formula	case	theory	remark	result
SiO2(101) (α-cristobalite, OSiMe3: 2.4 nm⁻², OH: 2.4 nm⁻²)	Cl atom (bonded to Si of the surface) of reacted Cl2 (split into CH3Cl (with CH3 from the slab, with no bond to the surface) and Cl (on Si)), coverage 0.61 × 10¹⁴ cm⁻²	r2SCAN ΔSCF on r2SCAN+rVV10 geometries	not checked against measurements; one of several forms of this termination; other products may be lower	ΔEB(Cl 2p3/2) relative to Cl-bound Cl in Cl2 gas -3.51 eV; Cl 2p3/2 XPS shift, initial-state part (ref. Cl bonded to Cl in Cl2 gas) -2.32 eV; final-state relaxation contribution to the Cl 2p3/2 chemical shift referenced to Cl bonded to Cl in the free Cl2 molecule -1.19 eV
hydroxylated monoclinic HfO2(-111) surface (2.3 terminal OH/nm², 2.3 bridging OH/nm²)	Cl atom (bonded to Mo, and to Hf of the surface) of intact adsorbed MoO2Cl2, coverage 0.76 × 10¹⁴ cm⁻²	PBEsol ΔSCF on r2SCAN+rVV10 geometries	not checked against measurements	Cl 2p3/2 binding energy shift relative to Cl bonded to Mo in gas-phase MoO2Cl2 -2.82 eV
Ru(0001) with a quarter monolayer of atomic oxygen adsorbed at hcp hollows in a (2×2) arrangement	Cl atom (in Cl3MoO; bonded to Mo, and to Ru of the surface; one of 2 alike) of reacted MoOCl4 (split into Cl3MoO (on O and Ru) and Cl (on Ru)), coverage 0.99 × 10¹⁴ cm⁻²	r2SCAN ΔSCF on r2SCAN+rVV10 geometries	not checked against measurements; other products may be lower	Cl 2p3/2 XPS chemical shift referenced to Cl bonded to Mo in the free MoOCl4 molecule after addition of the adsorbate-free surface's work function -2.32 eV; Cl 2p3/2 CLS in the initial-state approximation, relative to Cl bonded to Mo in gas-phase MoOCl4, after addition of the adsorbate-free slab's work function -0.10 eV; core-hole screening part of the Cl 2p3/2 CLS relative to Cl bonded to Mo in an isolated MoOCl4 molecule, with the pre-adsorption surface work function added to the binding energy -2.22 eV